We ran r2SCAN+rVV10 on one N2 molecule in amorphous SiO2 with one OH group per six Si atoms (Si36O75H6 model) (single-cell bottleneck in a ring containing 7 silicon and 7 oxygen atoms, center-to-nearest-atom distance 2.01 Å in the pristine glass, closest approach 2.50 Å between N and O, evaluated at the transition state) (remark: the glass is a bond-switching model) and found that its Bader charge of the molecule is -0.01 e, its bond length in the molecule is 1.111 Å, its largest displacement of an atom of the glass is 0.69 Å and its strain energy of the glass is 0.53 eV. When one triplet O2 molecule in amorphous Si40C44H60 (SiC:H, [H] = 42 at.%) (static, min.-energy site, 1 cell, d(center–nearest atom) = 2.24 Å in pristine glass, min. contact d(O···H) = 2.32 Å) is calculated with r2SCAN+rVV10 (remark: the glass is a bond-switching model; the search can miss sites where the gas takes an electron or reacts), the Bader charge of the molecule is -0.10 e, the share of the free molecule's spin that stays on it is 0.96, the bond length in the molecule is 1.231 Å, the largest displacement of an atom of the glass is 0.13 Å and the strain energy of the glass is 0.03 eV. When one CO2 molecule in a-SiO2 (normal density, bond-switching model) (static, min.-energy site, 1 cell, d(center–nearest atom) = 3.04 Å in pristine glass, min. contact d(C···O) = 3.04 Å) is calculated with r2SCAN+rVV10 (remark: the glass is a bond-switching model), the Bader charge of the molecule is -0.02 e, the longest bond length in the molecule is 1.171 Å, the largest displacement of an atom of the glass is 0.07 Å and the strain energy of the glass is 0.01 eV. We ran r2SCAN+rVV10 on one H2 molecule in amorphous porous organosilicate (SiCOH) with a 2:3 molar ratio of methyl groups to silicon (Si27C18O45H54 structural model) (static, min.-energy site, 1 cell, d(center–nearest atom) = 3.03 Å in pristine glass, min. contact d(H···O) = 2.82 Å) (remark: the glass is a bond-switching model) and found that its Bader charge of the molecule is 0.00 e, its bond length in the molecule is 0.745 Å, its largest displacement of an atom of the glass is 0.07 Å and its strain energy of the glass is 0.00 eV.